Calculated properties

r²SCAN gives the Mg_Si-B_Si complex in low quartz (SiO₂) (charge 0, C1 symmetry) a ⟨d(B–O)⟩ over 3 O neighbors of the defect B of 1.366 Å, an O-O bond distance at the defect site of 1.342 Å and a total spin magnetic moment of 1 μB.